Calculated properties

GaGeTe/PtSeTe bilayer; HSE06 with r2SCAN's spin-orbit shift; theoretical bandgap of PtSeTe 1.131 eV; theoretical bandgap of GaGeTe 1.585 eV
monolayer α-In2Se3 (tetrahedral In down) on VN(100); r2SCAN+rVV10; unrelaxed W_sep 0.425 J m⁻²; out-of-plane spacing between the 2D layer and the electrode 3.103 angstrom; work function Φ of the contact 3.797 eV; ΔE_vac on adding the sheet 1.585 eV